Calculated properties

Formula & Space group & Case & Functional & Remark & Result & experiment \\
\hline
antipolar o-Hf0.5Zr0.5O2 (100) film (Pbca, freestanding, 6 cation layers thick) & - & indices based on a 10.0 × 5.2 × 5.1 Å unit cell, alternating Hf/Zr layers, 2 extra O (peroxo) per 27 Å² on each side & r²SCAN+rVV10 & not checked against measurements & E_surf (mean of both faces, relative to the crystal and free O2 at 0 K) 2.32 J/m^2; E_form from bulk monoclinic P21/c and free molecular O2 at 0 K 662.1 meV per cation; E_rel of the parent crystal (reference: bulk monoclinic P21/c) 21.6 meV per cation; absolute electrostatic potential energy difference between the vacuum regions on either side of the slab 0.01 eV & - \\
antipolar o-HfO2 (001) film (Pbca, freestanding, 5 cation layers thick) & - & orientation given in the axes of a 10.0 × 5.2 × 5.0 Å cell, both faces clean & LDA on r²SCAN+rVV10 geometries & not checked against measurements; it may have no barrier to the lower form; only metastable & E_surf (mean of both faces) 2.02 J/m^2; energy measured from that of the bulk P21/c monoclinic structure 684.6 meV per cation; absolute electrostatic potential energy difference between the vacuum regions on either side of the slab 0.00 eV & - \\
hexagonal Co(30-34) surface & P63/mmc & vicinal, unreconstructed, terrace plane: (10-11), terrace termination: short d12, edge termination: lowest PBEsol energy, min. CN: 7 (Co) & RPBE on rescaled PBEsol geometries & not checked against measurements & E_surf 2.21 J/m^2 & Co (Fm-3m): mean surface energy = 1.95 J/m² (solid at melting point) \\
t-ZrO2 (001) slab in vacuum (P42/nmc, 4 cation layers) & - & hkl in the 3.6 × 3.6 × 5.2 Å cell setting, 2 H2O/26 Å² adsorbed on each face & one-shot HSE06 on r²SCAN+rVV10 orbitals and geometries & the same calculation in r2SCAN+rVV10 missed its lab check; it may have no barrier to the lower form; only metastable & E_surf (mean of both faces, relative to the crystal and free H2O at 0 K) 0.18 J/m^2; total-energy change on adsorption per H2O added to the pristine slab (negative if stabilizing) -0.867 eV & - \\
free-standing 12-cation-layer (11-20) slab of hexagonal P-3m1 La2O3 & - & orientation given in the axes of a 3.9 × 3.9 × 6.1 Å cell, both faces clean & one-shot HSE06 on r²SCAN+rVV10 orbitals and geometries & not checked against measurements & E_surf (mean of both faces) 1.04 J/m^2; energy above bulk hexagonal (P-3m1) 223.7 meV per cation & - \\